r2SCAN meta-GGA predicts that Zn2AuGaO4 [No. 156] has a magnetic moment per atom of 0.0 μB/atom.
r²SCAN+rVV10 gives PtIBr [No. 7] a magnetic moment per atom of 0.0 μB/atom.
DFT (PBE) predicts that Na3As-type K3As [P63/mmc] has a magnetic moment per atom of 0.0 μB/atom.
r²SCAN+rVV10 predicts that K4BaS3 [No. 194] has a magnetic moment per atom of 0.0 μB/atom.
r2SCAN meta-GGA predicts that TiNbBe4 [F-43m] has a magnetic moment per atom of 0.0 μB/atom.
r2SCAN meta-GGA gives BaSn2P2 [No. 166] a magnetic moment per atom of 0.0 μB/atom.
r2SCAN meta-GGA predicts that Mg2ReTcO6 [No. 146] has a magnetic moment per atom of 0.0 μB/atom.
r²SCAN+rVV10 predicts that HgBr [No. 139] has a magnetic moment per atom of 0.0 μB/atom.
r2SCAN meta-GGA predicts that Yb2U7O3N6 [No. 139] (remark: the magnetic order is undecided) has a magnetic moment per atom of 0.0 μB/atom.
r2SCAN meta-GGA gives Pb2MgIrO6 [No. 12] a magnetic moment per atom of 0.0 μB/atom.
r²SCAN+U gives RbCr2F6 [No. 5] a magnetic moment per atom of 0.0 μB/atom.
HSE06 hybrid DFT predicts that TlTaSe3 [No. 186] has a magnetic moment per atom of 0.0 μB/atom.
r²SCANh predicts that HgCdO2 [R-3m] has a magnetic moment per atom of 0.0 μB/atom.
DFT (PBE) gives NaHgSBr [Pmma] a magnetic moment per atom of 0.0 μB/atom.
r2SCAN meta-GGA predicts that LaAlSi [P-6m2] has a magnetic moment per atom of 0.0 μB/atom.
DFT (PBE) predicts that K2TiReO6 [No. 225] has a magnetic moment per atom of 0.0 μB/atom.
r2SCAN meta-GGA predicts that Mg3IrO6 [R3] has a magnetic moment per atom of 0.0 μB/atom.
r2SCAN meta-GGA gives BaCo2S2 [No. 139] (remark: the magnetic order is undecided) a magnetic moment per atom of 0.8 μB/atom.
r2SCAN meta-GGA predicts that LiCr2As2 [P-4m2] has a magnetic moment per atom of 1.4 μB/atom.
r²SCAN+rVV10 predicts that Cs5Rb3Ca4Cl16 [Pmc21] has a magnetic moment per atom of 0.0 μB/atom.
r2SCAN meta-GGA gives NaMnO2 [I41/amd] a magnetic moment per atom of 0.0 μB/atom.
DFT (PBE) predicts that TbSF [No. 129] (remark: 4f moments left out) has a magnetic moment per atom of 0.0 μB/atom.
r2SCAN meta-GGA gives RbIn2SbO6 [No. 148] a magnetic moment per atom of 0.0 μB/atom.
r2SCAN meta-GGA predicts that Co2O3 [No. 167] has a magnetic moment per atom of 0.0 μB/atom.